DFT results

Formula  Symmetry  Theory  Result
MgSO3·5H2O  P1  r2SCAN  net magnetization 0.0 μB per atom
PdTiTeO6  P312  r2SCAN  theoretical density 5.93 g cm⁻³; E_compound − E_competing phases 60 meV/atom; cohesive energy (E_coh) 4.72 eV/atom
ScSbSe3  R3m  r2SCAN+D4  heat of formation -1.1 eV/atom
LiScS2  R-3m  HSE06  Heyd–Scuseria–Ernzerhof (HSE06) bulk modulus B 59 GPa; shear modulus (HSE06) 39 GPa; Young's modulus E from the HSE06 hybrid functional 95 GPa